Calculated properties

HSE06 gives an As atom (bonded to 1 O at 1.79 Å, 1 Ga at 2.56 Å and 1 In at 2.70 Å; bonded to the added O; 0.9 Å into the In0.5Ga0.5As from the interface) at an As dangling bond (backed by one As, one Ga and one In) with O in place of the As (charge 0; 1.5 Å into the In0.5Ga0.5As from the interface) in a stack of Al$_{2}$O$_{3}$/In$_{0.5}$Ga$_{0.5}$As(001) stack (As-terminated substrate) (remark: one small model of the interface; the alloy is an ordered stand-in) a ground-state IAO charge of As of 0.34 e.